DFT results

r²SCAN+rVV10 predicts that Bi3Zr2Te4 in P-3, no. 147 has a ⟨γ⟩_Wulff of 0.33 J/m², a relative area of the most exposed facet family in the Wulff construction of 53 %, a flatness of the crystal's equilibrium form of 2.86, a crystal elongation from the Wulff construction of 1, a Wulff shape sphericity Ψ of 0.78 and an energy of formation for a particle 5 nanometres in size of -0.538 eV per atom.
r²SCANh predicts that RaCd30SeS30 in R-3, no. 148 has a volume per atom of 20.7 Å^3/atom.